Computed values

We ran r²SCAN+rVV10 on a metal–insulator–metal stack (P42/nmc Hf₀.₅Zr₀.₅O₂ (100) film, TiN (111) electrodes with Ti termination, short-circuited) (8 cation planes thick, ordered alloy, clamped to the polar phase's lattice, pseudocubic indices, fourfold axis in the plane along the polar phase's long axis, rock-salt TiN strained to fit the film, abrupt single-domain model, planes counted from an interface, mean of both sides) (remark: not checked against measurements) and found that its Bader charge averaged over the cations in cation plane 1 is 2.03 e, its Bader charge averaged over the cations in cation plane 2 is 2.66 e, its Bader charge averaged over the cations in cation plane 3 is 2.67 e and its Bader charge averaged over the cations in cation plane 4 is 2.67 e.